Simulation summary

Ag5 In1 Sr1 (space group I$\bar{4}$m2, No. 119)
functional: PBEsol
lowest optical phonon at the zone centre (negative if imaginary): 63.73 cm⁻¹

Ag2 Ca8 Rh1 (space group C2/m, No. 12)
functional: PET-OMat-S (machine-learned potential)
lowest optical phonon at the zone centre (negative if imaginary): 39.65 cm⁻¹

Ba2 Br2 Hg1 O2 (space group C2/m, No. 12)
functional: MACE-MPA-0+D3(BJ) (machine-learned potential)
lowest optical phonon at the zone centre (negative if imaginary): 54.36 cm⁻¹

Mg1 Pb2 S3 (space group Immm, No. 71)
functional: MACE-MPA-0 (machine-learned potential)
lowest optical phonon at the zone centre (negative if imaginary): -108.8 cm⁻¹

Au1 Pd1 Sb2 Sn6 (space group C2, No. 5)
functional: PET-MAD-S 1.6 (machine-learned potential)
lowest optical phonon at the zone centre (negative if imaginary): 19.88 cm⁻¹

BaCaZnIn (space group F-43m)
functional: PET-OMat-S (machine-learned potential)
lowest optical phonon at the zone centre (negative if imaginary): 55.20 cm⁻¹

C1 Ge4 Si5 (space group Cm, No. 8)
functional: PBEsol
lowest optical phonon at the zone centre (negative if imaginary): 71.11 cm⁻¹

Co1 Fe1 Pt1 (space group I4mm, No. 107)
functional: PBEsol
lowest optical phonon at the zone centre (negative if imaginary): 82.59 cm⁻¹

F6 Na2 Th1 (space group P$\bar{3}$1m, No. 162)
functional: PET-MAD-S 1.6 (machine-learned potential)
lowest optical phonon at the zone centre (negative if imaginary): 82.54 cm⁻¹

Ag7 Cu1 (space group P4/mmm, No. 123)
functional: EAM (force field)
lowest optical phonon at the zone centre (negative if imaginary): 43.33 cm⁻¹

Mg4 Sr1 (space group I4/m, No. 87)
functional: r2SCAN
lowest optical phonon at the zone centre (negative if imaginary): 45.14 cm⁻¹

Bi1 Cu1 F2 S1 (space group Cmcm, No. 63)
functional: SevenNet-0 (machine-learned potential)
lowest optical phonon at the zone centre (negative if imaginary): -38.14 cm⁻¹

Al1 Ga1 N2 Sc4 (space group P$\bar{6}$m2, No. 187)
functional: PET-OMAD-S (machine-learned potential)
lowest optical phonon at the zone centre (negative if imaginary): 78.67 cm⁻¹

scandium(III) telluride (Sc$_2$Te$_3$) (space group R$\bar{3}$, No. 148)
functional: PBEsol
lowest optical phonon at the zone centre (negative if imaginary): 72.37 cm⁻¹

C3 Nb2 Ta2 Ti2 (space group C2/m, No. 12)
functional: PET-MAD-S 1.6 (machine-learned potential)
remark: doubtful: it relaxed to a cell whose proportions differ from the given one's by over 8%
lowest optical phonon at the zone centre (negative if imaginary): 113.3 cm⁻¹

La2 P3 Pd4 (space group I$\bar{4}$m2, No. 119)
functional: PBEsol
lowest optical phonon at the zone centre (negative if imaginary): 66.58 cm⁻¹